First-principles data

At the DFT (LDA) level, Ca4AuCu (I422) shows a density of states within about 0.2 eV of the Fermi energy of 0.745 states/eV per atom. According to hybrid DFT (HSE06), RbKZn2As2 (P-3m1) has a ρ_calc of 4.016 g/cm³, a nearest-neighbor distance averaged over all atoms of 2.845 Å, a unit-cell edge length a of 4.251 Å, a lattice parameter c of 10.70 Å and a mean As-site bond distance (CN = 3) of 2.455 Å. According to DFT (r2SCAN), Sc2InAl2N5 (R-3m) has a CBM effective mass of 0.46 m0. At the DFT-PBEsol level, BaSrAuAg (F-43m) shows an atomic volume of 29.2 Å^3/atom. At the DFT-PBEsol level, Sr4Pt (P2/m) shows a bulk modulus B0 of 16 GPa. At the DFT (r2SCAN) level, Cu2ZnSnSe2S2 (Pmn21) shows a ρ_calc of 5.170 g/cm³, a nearest-neighbor distance averaged over all atoms of 2.347 Å, a unit-cell edge length a of 7.765 Å, a b of 6.802 Å, a lattice parameter c of 6.485 Å and an average nearest-neighbor distance around S (CN = 4) of 2.348 Å. According to r²SCAN+D3(BJ), H3BOF4 (P-1) (pressurized to 4.5 GPa) (remark: without LO-TO splitting) has a highest-frequency Γ mode without LO–TO splitting of 3300 1/cm. According to DD-RSH-CAM, NaNbS3 (R-3) has a calculated band gap Eg of 2.31 eV. At the DFT (r2SCAN) level, Mg2Ag4Si2SeS7 (Pm) shows a CBM effective mass of 0.25 m0. According to MS2, BaAuIn3 (I4mm) (remark: doubtful: it includes the strain energy of another functional's geometry) has a formation energy from the elements of -0.54 eV atom⁻¹. At the DFT (r2SCAN) level, LaIrSb2 (P4/nmm) shows a unit-cell edge length a of 4.346 Å, a lattice parameter c of 10.61 Å, a ρ_calc of 9.521 g/cm³ and a nearest-neighbor distance averaged over all atoms of 2.919 Å. At the hybrid DFT (HSE06) level, Ag2O3 (Fdd2) shows a calculated band gap Eg of 1.72 eV.